Simulation summary

[B2GP-PLYP-D3(BJ)//ωB97X-D3(BJ)] the gas-phase dissociative electron attachment e⁻ + Pd(OH) → Pd⁻ + OH (remark: not checked against measurements): thermochemical threshold energy at 0 K = 1.75 eV
[B2GP-PLYP-D3(BJ)//ωB97X-D3(BJ)] gas-phase dissociative electron attachment e⁻ + MoO(Me-amd)2 → MoO(Me-amd) + Me-amd⁻, Me-amd: N,N'-dimethylacetamidinato (remark: not checked against measurements): thermochemical threshold energy at 0 K = 3.17 eV
[PBE0-D3(BJ)//ωB97X-D3(BJ)] reaction In(NH2)(g) + e⁻ → In⁺(g) + NH2⁻(g) + e⁻ (remark: not checked against measurements): thermochemical threshold energy at 0 K = 8.23 eV
[ωB97M-V//ωB97X-D3(BJ)] gas-phase dissociative electron attachment e⁻ + HfCl2(NMe2) → HfCl2 + NMe2⁻ (remark: not checked against measurements): thermochemical threshold energy at 0 K = 3.47 eV
[CCSD(T)//ωB97X-D3(BJ)] the gas-phase dissociative electron attachment e⁻ + GeH2(GeH3) → GeH(GeH3)⁻ + H (remark: not checked against measurements): thermochemical threshold energy at 0 K = 0.90 eV
[CCSD(T)//ωB97X-D3(BJ)] gas-phase dissociative ionization e⁻ + Mn(EtCp) → Mn⁺ + EtCp + 2 e⁻ (remark: not checked against measurements): thermochemical threshold energy at 0 K = 9.90 eV
[B2GP-PLYP-D3(BJ)//ωB97X-D3(BJ)] gas-phase dissociative electron attachment e⁻ + ZrMeCl2 → ZrMeCl⁻ + Cl (remark: not checked against measurements; spin-contaminated): thermochemical threshold energy at 0 K = 4.43 eV
[B2GP-PLYP-D3(BJ)//ωB97X-D3(BJ)] dissociative ionization of gaseous VO2Cl into VOCl + O⁺ + 2 e⁻ by electron impact (remark: not checked against measurements): thermochemical threshold energy at 0 K = 19.79 eV
[PBE0-D3(BJ)//ωB97X-D3(BJ)] EI fragmentation NbCl5(CO) + e⁻ → [CO]⁺ + NbCl5 + 2e⁻ (gas phase) (remark: not checked against measurements): thermochemical threshold energy at 0 K = 14.36 eV
[B2GP-PLYP-D3(BJ)//ωB97X-D3(BJ)] gas-phase ion-pair dissociation e⁻ + CrO2Br2 → CrOBr2⁺ + O⁻ + e⁻ (remark: not checked against measurements; the double hybrid and the other functionals disagree): thermochemical threshold energy at 0 K = 15.26 eV
[B2GP-PLYP-D3(BJ)//ωB97X-D3(BJ)] gas-phase dissociative electron attachment e⁻ + GeMe3Et → GeMe2Et + CH3⁻ (remark: not checked against measurements): thermochemical threshold energy at 0 K = 3.44 eV
[ωB97M-V//ωB97X-D3(BJ)] the gas-phase ion-pair formation e⁻ + Si(NCO) → Si⁺ + NCO⁻ + e⁻ (remark: not checked against measurements): thermochemical threshold energy at 0 K = 9.12 eV
[ωB97M-V//ωB97X-D3(BJ)] the gas-phase dissociative electron attachment e⁻ + RuBr(CO)3 → Ru(CO)3⁻ + Br (remark: not checked against measurements; unsure, as CCSD(T) disagrees): thermochemical threshold energy at 0 K = 1.53 eV
[B2GP-PLYP-D3(BJ)//ωB97X-D3(BJ)] the gas-phase dissociative electron attachment e⁻ + BrF → Br⁻ + F (remark: not checked against measurements): thermochemical threshold energy at 0 K = -0.84 eV
[B2GP-PLYP-D3(BJ)//ωB97X-D3(BJ)] gas-phase dissociative ionization e⁻ + Ir(acac)(CO) → Ir(CO) + acac⁺ (rearranged) + 2 e⁻, acac: acetylacetonato (remark: not checked against measurements): thermochemical threshold energy at 0 K = 12.02 eV
[CCSD(T)//ωB97X-D3(BJ)] EI fragmentation CoCl(NH2) + e⁻ → [NH2]⁺ + CoCl + 2e⁻ (gas phase) (remark: not checked against measurements; spin-contaminated): thermochemical threshold energy at 0 K = 14.74 eV
[PBE0-D3(BJ)//ωB97X-D3(BJ)] gas-phase dissociative electron attachment e⁻ + GaMe2Br → GaMe2⁻ + Br (remark: not checked against measurements): thermochemical threshold energy at 0 K = 3.22 eV
[CCSD(T)//ωB97X-D3(BJ)] the gas-phase dissociative ionization e⁻ + Ir(OMe)3 → Ir(OMe)2 + OCH3⁺ (rearranged) + 2 e⁻ (remark: not checked against measurements; a ground state's spin is unsure): thermochemical threshold energy at 0 K = 9.94 eV
[ωB97M-V//ωB97X-D3(BJ)] polar dissociation of an isolated HNiPr2 molecule to CH3CHNHCH(CH3)2⁺ and CH3⁻ by electron impact, parent molecule: diisopropylamine (remark: not checked against measurements): thermochemical threshold energy at 0 K = 8.45 eV
[B2GP-PLYP-D3(BJ)//ωB97X-D3(BJ)] CF3⁻ formation from Zn(CF3)2 by gas-phase DEA with loss of neutral Zn(CF3) (remark: not checked against measurements): thermochemical threshold energy at 0 K = 1.31 eV
[ωB97M-V//ωB97X-D3(BJ)] the gas-phase dissociative ionization e⁻ + 4-FC6H4NH2 → C6H5FN (SMILES [NH]c1ccc(F)cc1) + H⁺ + 2 e⁻, parent molecule: 4-fluoroaniline: thermochemical threshold energy at 0 K = 17.28 eV
[ωB97M-V//ωB97X-D3(BJ)] BBr2BBr + Br⁻ channel of DEA to gaseous B2Br4, parent molecule: diboron tetrabromide (remark: not checked against measurements): thermochemical threshold energy at 0 K = 0.59 eV
[r2SCAN-D4//ωB97X-D3(BJ)] gas-phase dissociative electron attachment e⁻ + GaMe2(iBu) → GaMe(iBu)⁻ + CH3 (remark: not checked against measurements): thermochemical threshold energy at 0 K = 1.98 eV
[PBE0-D3(BJ)//ωB97X-D3(BJ)] gas-phase reaction e + LaF → F⁺ + La + 2e (remark: not checked against measurements; includes a large, rough spin-orbit shift; an atom's spin-orbit lowering may be too small): thermochemical threshold energy at 0 K = 23.94 eV
[r2SCAN-D4//ωB97X-D3(BJ)] WSF2 + F⁻ channel of DEA to gaseous WSF3 (remark: not checked against measurements): thermochemical threshold energy at 0 K = 1.86 eV
[ωB97M-V//ωB97X-D3(BJ)] the gas-phase dissociative electron attachment e⁻ + ZnCl(NiPr2) → Zn(NiPr2)⁻ + Cl (remark: not checked against measurements): thermochemical threshold energy at 0 K = 3.38 eV
[B2GP-PLYP-D3(BJ)//ωB97X-D3(BJ)] the gas-phase dissociative electron attachment e⁻ + SF2Br → SFBr + F⁻ (remark: not checked against measurements): thermochemical threshold energy at 0 K = -1.31 eV
[B2GP-PLYP-D3(BJ)//ωB97X-D3(BJ)] gas-phase dissociative electron attachment e⁻ + Ti(OtBu)3 → Ti(OtBu)2⁻ + OtBu (remark: not checked against measurements; spin-contaminated): thermochemical threshold energy at 0 K = 4.36 eV
[PBE0-D3(BJ)//ωB97X-D3(BJ)] formation of a rearranged MoHCl⁺ ion via e⁻ + MoH2Cl → MoHCl⁺ + H + 2e⁻ in the gas phase (remark: not checked against measurements): thermochemical threshold energy at 0 K = 10.47 eV
[CCSD(T)//ωB97X-D3(BJ)] CS⁺ formation from gas-phase COS (e⁻ + COS → CS⁺ + O + 2e⁻) (remark: not checked against measurements): thermochemical threshold energy at 0 K = 18.15 eV
[r2SCAN-D4//ωB97X-D3(BJ)] BiBr2 + Br⁻ channel of DEA to gaseous BiBr3 (remark: not checked against measurements): thermochemical threshold energy at 0 K = -0.70 eV
[PBE0-D3(BJ)//ωB97X-D3(BJ)] gas-phase dissociative ionization e⁻ + Rh(OMe) → Rh + OCH3⁺ (rearranged) + 2 e⁻ (remark: not checked against measurements; a ground state's spin is unsure; an atom's spin-orbit lowering may be too small): thermochemical threshold energy at 0 K = 9.74 eV